Simulation summary

| compound | symmetry | case | theory | calculated band-gap energy [eV] | measured |
|---|---|---|---|---|---|
| ordered RbKZnSi0.5Ge0.5 | Cm | Cm ordered phase, 50% dissimilar pairs | hybrid DFT (HSE06) | 0.8 | - |
| YCo2Al2 | I4/mmm | - | hybrid DFT (HSE06) | 0.0 | - |
| MgZn4STe4 | I-4m2 | +3% uniaxial strain along [110] | DFT (r2SCAN) | 1.7 | - |
| Mg5NiIn | P4/mmm | - | hybrid DFT (HSE06) | 0.0 | - |
| CuAu3Ag2In4Sn2 | Pmm2 | - | HISS | 0.0 | - |
| Nb8Co4SnSb3 | Cm | (100)-plane biaxial strain: -1.2% | hybrid DFT (HSE06) | 0.0 | - |
| CuTi2Sb3 | P-4m2 | in the unit cell of CuTa2Sb3 | r²SCAN+SOC | 0.0 | - |
| HfTi2VN4 | Cm | in the unit cell of HfZr2VN4 | hybrid DFT (HSE06) | 0.0 | - |
| ZrMoWO8 | Cm | at 6 GPa | HSE12s | 4.6 | - |
| HfZrNi4 | P-3m1 | - | hybrid DFT (HSE06) | 0.0 | - |
| CaFeIrGe2 | I-4m2 | (100)-plane biaxial strain: +0.75% | hybrid DFT (HSE06) | 0.0 | - |
| NbS2 | P63mc | - | DFT (LDA) | 0.0 | NbS2 (phase not stated): band gap = 0 eV (a metal, no gap) |